compound & space group & case & theory & remark & calculated band gap [eV] & expt. \\
\hline
MgIn$_{2}$SiN$_{4}$ & #121 & - & DSH & - & 2.75 & - \\
BaCdBiF & #129 & - & PBE0 & - & 1.55 & - \\
La$_{2}$TaPt$_{4}$Si$_{3}$ & #115 & - & r²SCAN & - & 0.00 & - \\
Sn$_{2}$HfF$_{8}$ & #12 & biaxial ε$_{∥}$ = -0.75%, (001) plane & HSE & - & 5.03 & - \\
AgAu$_{3}$O$_{4}$ & #2 & P$\bar{1}$ ordered phase, 46% dissimilar pairs & DFT-LDA & - & 0.00 & - \\
MnB & #63 & biaxial ε$_{∥}$ = +1.6%, (010) plane & HISS & - & 0.00 & unstrained MnB (Pnma): band gap = 0 eV (a metal, no gap) \\
Mg$_{2}$Zn$_{5}$S$_{7}$ & #160 & - & HISS & - & 4.05 & - \\
Ca$_{2}$Sn$_{4}$BiSb$_{3}$ & #6 & at 8 GPa & BLYP & - & 0.00 & - \\
HfSnSeTe$_{3}$ & #6 & - & optB86b-vdW & - & 0.00 & - \\
Fr2Pd2Br3Cl3 & R-3m & - & MVS & doubtful: a missing or small moment may come from starting with too little spin, or none & 0.00 & - \\
Hf$_{3}$Te$_{2}$ & #139 & biaxial ε$_{∥}$ = +2.4%, (001) plane & HSE12 & - & 0.00 & - \\
C6H4BCl3N2S & C2/m & - & HSE06+D3(BJ) & - & 2.91 & - \\